Simulation summary

At the r2SCAN+U level, monoclinic Cs2Ni3F8 in C2/m, #12 shows an electron mass (along b) of 24 m_e and an electron mass (at 23° from [10−1]) of 32 m_e.
According to r²SCAN, Ac2PH2Br in P-3m1 has an electron mass (in the ab plane) of 0.38 m_e and an electron mass (along c) of 0.47 m_e.